Simulation summary

Q: What does r2SCAN+rVV10 give for Ba2ScNpS6 (space group P21/c)?
A: The net magnetization is 0.00 Bohr magnetons per atom.

Task: estimate the r2SCAN result for Y3Rh2Si2 (space group Pbcm).
Answer: bulk modulus 100 GPa

Task: estimate the r2SCAN+U result for CuNiPt2O6 (space group Cmmm).
Answer: copper 3d occupation number per atom 9.2, band center ε_3d − E_VBM of occupied Cu states -3.88 eV, nickel 3d occupation number per atom 8.4, band center ε_3d − E_VBM of occupied Ni states -1.90 eV, platinum 5d occupation number per atom 7.6 and band center ε_5d − E_VBM of occupied Pt states -4.06 eV

Q: What does r2SCAN give for SrScAu4Zn2 (space group R-3m)?
A: The second-order elastic constant C11 is 128 GPa, the second-order elastic constant C12 is 74.2 GPa, the second-order elastic constant C13 is 52.8 GPa, the second-order elastic constant C33 is 78.5 GPa, the second-order elastic constant C44 is 26.4 GPa and the second-order elastic constant C14 is -11.7 GPa.

Task: estimate the r2SCAN result for CaScPd2As2 (space group P63/mmc).
Answer: color coordinate L* 68, a* coordinate in CIELAB color space 0.00, CIELAB b* -3 and chroma C* 3

Q: What does r2SCAN+rVV10 give for AuScTe2 (space group Amm2)?
A: The electronic density of states N(E_F) with SO coupling is 0.19 per eV per atom.

Q: What does r2SCAN give for Er5Pt2Bi (space group I4/mcm)?
A: The color coordinate L* is 73, the a* coordinate in CIELAB color space is 6, the CIELAB b* is 7 and the chroma C* is 9.

Q: What does r2SCAN give for La2Rh2Zn15 (space group R-3m)?
A: The mean La Bader volume is 22.0 Å3, the mean Rh Bader volume is 18.5 Å3 and the mean Zn Bader volume is 15.1 Å3.

Task: estimate the r2SCAN+U+rVV10 result for FeRuBr6 (space group Cm).
Answer: net magnetization 0.00 Bohr magnetons per atom

Task: estimate the r2SCAN result for SrNiIrAs2 (space group I-4m2).
Answer: V_zz(Sr) -1.71 ×10²¹ V/m², Sr quadrupolar asymmetry parameter η_Q 0.00, magnitude of the Sr quadrupole coupling constant 12.6 MHz, highest Sr NQR frequency 2.11 MHz, V_zz(Ni) -2.89 ×10²¹ V/m² and Ni quadrupolar asymmetry parameter η_Q 0.00

Task: estimate the r2SCAN result for V5Cr4Fe (space group P4/mmm).
Answer: second-order elastic constant C11 281 GPa, second-order elastic constant C12 54.8 GPa, second-order elastic constant C13 62.8 GPa, second-order elastic constant C33 288 GPa, second-order elastic constant C44 50.5 GPa and second-order elastic constant C66 62.6 GPa

Task: estimate the r2SCAN result for Y4CuGe8 (space group Pmm2).
Answer: ρλ along the worst axis 106 ×10⁻¹⁶ Ω m²

Task: estimate the r2SCAN result for Co3Pt12Cu (space group P4/mmm).
Answer: ρλ along the worst axis 9.15 ×10⁻¹⁶ Ω m² and transport spin polarization 25 %

Task: estimate the r2SCAN result for Y2RhSi3 (space group Fmmm).
Answer: ħω_p 2.20 eV, v_F,rms 4.05 ×10⁵ m/s, resistivity–mean free path product (ρλ) 43.5 ×10⁻¹⁶ Ω m², ħω_p,min 2.01 eV, highest plasma frequency ω_p in any direction 2.53 eV and figure of merit ρλ along the optimal transport axis 33.0 ×10⁻¹⁶ Ω m²

Task: estimate the r2SCAN result for TiGaAl2 (space group I4/mmm).
Answer: ħω_p (intraband, unscreened) 4.59 eV, minimum unscreened plasma energy over polarizations 4.21 eV, first (lowest) plasmon energy 15.98 eV, opaque-surface solar absorptance α_sol 48 %, daylight transmission at 10 nm thickness 15 % and width of the hyperbolic region 0.00 eV

Task: estimate the r2SCAN result for CsRb2EuF6 (space group C2/m).
Answer: mean Cs Bader volume 37.0 Å3, mean Rb Bader volume 28.6 Å3, mean Eu Bader volume 15.3 Å3 and mean F Bader volume 19.2 Å3

Q: What does r2SCAN give for YRh3As (space group I4mm)?
A: The second-order elastic constant C11 is 213 GPa, the second-order elastic constant C12 is 138 GPa, the second-order elastic constant C13 is 137 GPa, the second-order elastic constant C33 is 269 GPa, the second-order elastic constant C44 is 51.7 GPa and the second-order elastic constant C66 is 84.2 GPa.

Task: estimate the r2SCAN+U result for Li4MnNb2WO12 (space group P1).
Answer: electron density-of-states effective mass 1.7 mₑ, effective DOS N_c (T = 300 K) 5.4e+19 per cm³, energy offset of the next same-spin conduction band 0.03 eV, m_h 5.3 mₑ, m*_DOS,h 5.8 mₑ and hole effective density of states (Nv) at 300 K 3.5e+20 per cm³

Q: What does r2SCAN give for NpNi4Hg (space group F-43m)?
A: The neptunium 6d occupation number per atom is 3.4, the DOS-weighted average of E − E_F over occupied Np 6d states is -3.28 eV, the neptunium 5f occupation number per atom is 4.0, the DOS-weighted average of E − E_F over occupied Np 5f states is -1.33 eV, the nickel 3d occupation number per atom is 8.9 and the DOS-weighted average of E − E_F over occupied Ni 3d states is -1.88 eV.

Task: estimate the r2SCAN result for K6H2ClF3 (space group C2/m).
Answer: average partial charge on potassium by Bader partitioning 0.84 e, average partial charge on hydrogen by Bader partitioning -0.78 e, average partial charge on chlorine by Bader partitioning -0.83 e and average partial charge on fluorine by Bader partitioning -0.88 e

Task: estimate the r2SCAN+rVV10 result for K2Ag2HgCl6 (space group C2/m).
Answer: cell volume per atom 26.3 A^3/atom

Q: What does r2SCAN+rVV10 give for La4Ni3Sb8 (space group I-42m)?
A: The average interband ε₂ between 800 and 2500 nm is 32.

Task: estimate the r2SCAN result for MnNi5 (space group Cmmm).
Answer: calculated bandgap energy 0.00 eV

Q: What does r2SCAN give for YMgIn (space group P-62m)?
A: The average partial charge on yttrium by Bader partitioning is 1.51 e, the average partial charge on magnesium by Bader partitioning is 1.35 e and the average partial charge on indium by Bader partitioning is -2.86 e.

Task: estimate the r2SCAN result for Zr6FeZn5 (space group Immm).
Answer: V_zz(Fe) 0.26 ×10²¹ V/m² and Fe quadrupolar asymmetry parameter η_Q 0.82

Task: estimate the r2SCAN result for Bi2CuSnS5 (space group Cmc21).
Answer: mean Bi Bader volume 23.5 Å3, mean Cu Bader volume 13.6 Å3, mean Sn Bader volume 18.5 Å3 and mean S Bader volume 25.7 Å3

Q: What does r2SCAN give for YCr2Fe10 (space group Immm)?
A: The net magnetization is 1.82 Bohr magnetons per atom.
In experiments on YCr2Fe10 (ThMn12 type, I4/mmm), the saturation moment per atom is 1.282 μB (4.2 K).

Q: What does r2SCAN give for Sr3In2 (space group C2/c)?
A: The nearest-neighbour spacing d(In–In) is 2.92 Å and the nearest-neighbour bond length d(Sr–In) is 3.41 Å.

Task: estimate the HSE06 result for Fr4AuCl3 (space group Cmmm).
Answer: calculated direct band gap 3.90 eV, calculated E_g^SOC 3.55 eV and calculated minimum direct band gap with spin-orbit coupling 3.81 eV

Q: What does r2SCAN+U+rVV10 shifted to the HSE06 gap give for CsRbMnBr4 (space group P21/m)?
A: The refractive index n along [010] at λ = 589 nm is 1.75, the refractive index at 589 nm for light polarized at 37° to a is 1.75 and the n (λ = 589 nm, E at 15° to c) is 1.76.

Task: estimate the r2SCAN result for YCuSe2 (space group P3m1).
Answer: Pugh ratio (K/G) 2.19, longitudinal speed of sound 4.42 km/s, transverse sound velocity 2.36 km/s, v_m 2.63 km/s, Debye characteristic temperature 275 K and κ_min 0.63 W m-1 K-1

Q: What does r2SCAN give for Zn3Al (space group Pmmm)?
A: The formation energy per atom is 0.04 eV per atom.